Calculated properties

Calculations on an ordered monolayer of C6H6O (R-OH → RO* + H*, R = phenyl, H* on a surface anion) on bare monoclinic WO3(001) (1.84 molecules per nm², 1 per cell) with r2SCAN+rVV10 on rev-vdW-DF2 geometries (remark: not checked against measurements; protons moved, so the layer isn't quite the equation's product) yield a reaction energy per molecule (from the uncoated surface and the gas, negative if favourable) of -1.28 eV. With rev-vdW-DF2, we obtain for an ordered monolayer of the alkyne C14H26 (C-H* + R-C≡CH → C-CH=CHR*, R = dodecyl) on H-terminated diamond(111), with one H on each top C atom (4.56 molecules per square nanometre, with 1 in the computational cell) (remark: not checked against measurements) a reaction energy per molecule (from the uncoated surface and the gas, negative if favourable) of -2.20 eV and a reaction energy per area (from the uncoated surface and the gas, negative if favourable) of -10.0 eV/nm². Calculations on an ordered monolayer of the phosphonic acid C8H19O3P (R-PO(OH)2 → RPO3H* + H*, R = octyl, H* on a surface anion) on uncoated rutile-phase SnO2(110) (3.11 molecules per square nanometre, with 2 in the computational cell) with rev-vdW-DF2 (remark: not checked against measurements; sensitive to the slab's thickness; a proton has passed between the heads, so the equation gives their average form) yield a reaction energy per molecule (from the uncoated surface and the gas, negative if favourable) of -3.83 eV and a reaction energy per area (from the uncoated surface and the gas, negative if favourable) of -11.9 eV/nm². Calculations on an ordered monolayer of the carboxylic acid C12H25NO2 (R-COOH → RCOO* + H*, R = 11-aminoundecyl, H* on a surface anion) on pristine α-Al2O3(0001) (2.56 molecules per square nanometre, with 1 in the computational cell) with optB88-vdW on rev-vdW-DF2 geometries (remark: not checked against measurements) yield a reaction energy per molecule (from the uncoated surface and the gas, negative if favourable) of -3.51 eV. With optB88-vdW on rev-vdW-DF2 geometries, we obtain for an ordered monolayer of the thiol C11H25NS (R-SH → RS* + H*, R = 11-aminoundecyl, H* on a surface anion) on clean GaN(10-10) surface (3.04 molecules per square nanometre, with 1 in the computational cell) (remark: not checked against measurements) a reaction energy per molecule (from the uncoated surface and the gas, negative if favourable) of -4.11 eV. Calculations on an ordered monolayer of the phosphonic acid C6H6F9O3P (R-PO(OH)2 → RPO3H* + ½ H2, R = 1H,1H,2H,2H-perfluorohexyl) on bare Ir(111) (2.62 molecules per nm², 1 per cell) with BEEF-vdW on rev-vdW-DF2 geometries (remark: not checked against measurements; a thicker slab probably binds a little more strongly) yield a reaction energy per molecule (from the uncoated surface and the gas, negative if favourable) of -1.18 eV. With rev-vdW-DF2, we obtain for an ordered monolayer of the carboxylic acid C7H5F9O2 (R-COOH → RCOO* + ½ H2, R = 1H,1H,2H,2H-perfluorohexyl) on bare Mo(110) surface (3.58 molecules per square nanometre, with 1 in the computational cell) (remark: not checked against measurements; a carboxylate has bent over, and binds through its carbon too) a reaction energy per molecule (from the uncoated surface and the gas, negative if favourable) of -2.71 eV and a reaction energy per area (from the uncoated surface and the gas, negative if favourable) of -9.7 eV/nm². Calculations on an ordered monolayer of the carboxylic acid C8H8O2 (R-COOH → RCOO* + ½ H2, R = benzyl) on bare Al(111) surface (4.15 molecules per square nanometre, with 2 in the computational cell) with rev-vdW-DF2 (remark: not checked against measurements; a thicker slab binds a little more weakly) yield a reaction energy per molecule (from the uncoated surface and the gas, negative if favourable) of -2.13 eV and a reaction energy per area (from the uncoated surface and the gas, negative if favourable) of -8.8 eV/nm². Calculations on an ordered monolayer of the carboxylic acid C13H10O2 (R-COOH → RCOO* + H*, R = biphenyl-4-yl, H* on a surface anion) on uncoated rutile-phase TiO2(110) (5.23 molecules per square nanometre, with 2 in the computational cell) with rev-vdW-DF2 (remark: not checked against measurements; sensitive to the slab's thickness; not every molecule is bonded to the surface; protons moved, so the layer isn't quite the equation's product) yield a reaction energy per molecule (from the uncoated surface and the gas, negative if favourable) of -2.01 eV and a reaction energy per area (from the uncoated surface and the gas, negative if favourable) of -10.5 eV/nm². Calculations on an ordered monolayer of the phosphonic acid C2H7O3P (R-PO(OH)2 → RPO3H* + ½ H2, R = ethyl) on bare RuAl(110) (3.19 molecules per nm², 2 per cell) with rev-vdW-DF2 (remark: not checked against measurements; r2SCAN+rVV10's magnetism here may be an artefact) yield a reaction energy per molecule (from the uncoated surface and the gas, negative if favourable) of -2.09 eV, a reaction energy per area (from the uncoated surface and the gas, negative if favourable) of -6.7 eV/nm² and a work function of the uncoated surface of 4.94 eV. With r2SCAN+rVV10 on rev-vdW-DF2 geometries, we obtain for an ordered monolayer of the sulfonic acid C18H38O3S (R-SO3H → RSO3* + H*, R = octadecyl, H* on a surface anion) on bare ZnO(10-10) in the wurtzite structure (2.98 molecules per square nanometre, with 1 in the computational cell) (remark: not checked against measurements) a reaction energy per molecule (from the uncoated surface and the gas, negative if favourable) of -4.33 eV. With r2SCAN+rVV10 on rev-vdW-DF2 geometries, we obtain for an ordered monolayer of the phosphonic acid C2H7O3P (R-PO(OH)2 → RPO3H* + H*, R = ethyl, H* on a surface anion) on clean AlN(10-10) surface (4.32 molecules per square nanometre, with 2 in the computational cell) (remark: not checked against measurements; protons moved, so the layer isn't quite the equation's product; the molecules pull a cation off the surface, and may etch it) a reaction energy per molecule (from the uncoated surface and the gas, negative if favourable) of -6.17 eV. Calculations on an ordered monolayer of the carboxylic acid C13H26O2 (R-COOH → RCOO* + ½ H2, R = dodecyl) on clean θ-TaN(0001) slab terminated in Ta (3.84 molecules per square nanometre, with 2 in the computational cell) with r2SCAN+rVV10 on rev-vdW-DF2 geometries (remark: not checked against measurements; the uncoated surface has a lower, rebuilt form; a carboxylate has bent over, and binds through its carbon too) yield a reaction energy per molecule (from the uncoated surface and the gas, negative if favourable) of -4.44 eV. Calculations on an ordered monolayer of the carboxylic acid C7HF5O2 (R-COOH → RCOO* + ½ H2, R = pentafluorophenyl) on bare Au(111) surface (2.75 molecules per square nanometre, with 1 in the computational cell) with r2SCAN+rVV10 on rev-vdW-DF2 geometries (remark: not checked against measurements; without the herringbone reconstruction) yield a reaction energy per molecule (from the uncoated surface and the gas, negative if favourable) of -0.16 eV and a work function of the uncoated surface of 5.28 eV. Calculations on an ordered monolayer of the alcohol C10H5F17O (R-OH → RO* + H*, R = 1H,1H,2H,2H-perfluorodecyl, H* on a surface anion) on clean MgO(100) surface (3.25 molecules per square nanometre, with 2 in the computational cell) with r2SCAN+rVV10 on rev-vdW-DF2 geometries (remark: not checked against measurements; protons moved, so the layer isn't quite the equation's product) yield a reaction energy per molecule (from the uncoated surface and the gas, negative if favourable) of -1.76 eV. With rev-vdW-DF2, we obtain for an ordered monolayer of the thiol C10H5F17S (R-SH → RS* + ½ H2, R = 1H,1H,2H,2H-perfluorodecyl) on clean TiC(100) surface (3.06 molecules per square nanometre, with 2 in the computational cell) (remark: not checked against measurements) a reaction energy per molecule (from the uncoated surface and the gas, negative if favourable) of -1.47 eV, a reaction energy per area (from the uncoated surface and the gas, negative if favourable) of -4.5 eV/nm² and a work function of the uncoated surface of 4.69 eV.